First-principles data

bare Ru(0001), reaction Ru(cymene)(chd) → Ru(cymene)* + chd* (Ru(cymene)(chd) = (1,3-cyclohexadiene)(p-cymene)ruthenium) at a full inhibitor layer of acetic acid (bound by AcOH → C2H3O2* + ½ H2; 7.6 per nm²), 1.57 nm² cell by optB88-vdW//r²SCAN+rVV10 (remark: not checked against measurements; a surface atom is drawn up, over an unknown barrier; from a constrained structure, not a true saddle; the inhibitors move aside, over an unknown barrier) -> TS energy relative to separated reactants 6.10 eV, surface reaction barrier starting from the adsorbed state 6.85 eV, shift of the transition-state energy by the inhibitor, inhibited less uninhibited surface, each at its best site 8.16 eV
aqueous reaction H2O + Y(OH)2(OY(OH)2(H2O))(H2O) → Y(OH)3(H2O) + Y(OH)3(H2O), 1 molar in pure water, molecules treated as undissociated, explicit solvent omitted by ωB97M-V/SMD//B3LYP-D4 (remark: checked against only a few measurements) -> G(products) − G(reactants) at 25 °C 42.3 kJ mol⁻¹, electronic energy of reaction 69.0 kJ mol⁻¹
gas-phase reaction AlBr3(OMe2) → AlBr3 + Me2O by a collision-limit estimate on CCSD(T)//PBE0-D3(BJ) (remark: not checked against measurements) -> log10 of the upper limit to the high-pressure-limit rate constant (s⁻¹) at 200 °C 3.2, log10 of the upper limit to the high-pressure-limit rate constant (s⁻¹) at 300 °C 5.8, log10 of the upper limit to the high-pressure-limit rate constant (s⁻¹) at 400 °C 7.6
a-InGaO (In:Ga = 1:1), In atom (bonded to 6 O; to 5 O without the defect; 3.22 Å from the defect) at an O vacancy holding one H (charge +1; as H on metal; the missing O was bonded to 1 In and 2 Ga; nearest metals Ga at 1.7 Å, In at 2.2 Å, Ga at 2.8 Å, In at 3.4 Å and Ga at 3.6 Å) by DFT (r2SCAN) (remark: such values missed their lab check, which had only other elements; a learned potential made the glass; includes a lasting rearrangement of the glass) -> ¹¹⁵In quadrupole coupling C_Q (eQV_zz/h) 253 MHz, quadrupole asymmetry parameter η 0.62
amorphous WO3 slab with a surface OH density of 4.1 per nm², modeling the native oxide on tungsten, reaction O-H* + Hf(NO3)4 → O-Hf(NO3)3* + HNO3, in-plane cell area 1.46 nm², pressure of the gas 10 Pa by transition-state theory on HSE06-D3(BJ)//r²SCAN+rVV10 (remark: r2SCAN+rVV10 missed its lab check on sticking probabilities; a higher saddle may lie on the way; an upper limit; no saddle was found; one patch of a glass that a learned potential made; the path is probably at a poor site) -> log10(r_net / s⁻¹) per site at 150 °C, competing reactions neglected 4.1, log10(r_net / s⁻¹) per site at 250 °C, competing reactions neglected 4.0, log10(r_net / s⁻¹) per site at 350 °C, competing reactions neglected 4.0, log10(r_net / s⁻¹) per site at 450 °C, competing reactions neglected 3.8
β-carborundum, Cl_C, 3C polytype, charge +2, spin 1/2, about Td symmetry, nucleus: C with 4 Si at 1.82 to 1.92 Å, 1.82 Å from the atom with the most spin, mean of 12 alike by DD-PBE0 on HSE06 geometries (remark: the cell is far too small for this state) -> isotropic ¹³C hyperfine coupling constant 3.65 MHz, b(¹³C) (where A∥ = a + 2b) -0.23 MHz, N↑ − N↓ in the atom's Voronoi cell 0.003 electrons
Mn(C5H5)(CO)3(cr), molecular solid, P21/c, 4 f.u. per primitive cell by rev-vdW-DF2 -> crystal density 1.756 g/cm^3, unique-axis lattice constant 6.916 Å, lowest Γ-point optical phonon wavenumber 22 1/cm
3-layer MoSe2 slab with the stacking sequence AbA BcB CaC, stacking read from the bottom up, capitals denote anions, perpendicular displacement field D/ε0, positive from bottom to top, ions clamped, steps taken as upper minus lower vacuum with the bare field's potential drop subtracted by r²SCAN+rVV10 (remark: not checked against measurements) -> electrostatic potential step at D/ε0 = -2 V/nm -3446.0 mV, electrostatic potential step at D/ε0 = -1 V/nm -1771.9 mV, electrostatic potential step at D/ε0 = -0.4 V/nm -767.8 mV, electrostatic potential step at D/ε0 = 0 V/nm -98.4 mV, electrostatic potential step at D/ε0 = 0.4 V/nm 571.1 mV, electrostatic potential step at D/ε0 = 1 V/nm 1575.1 mV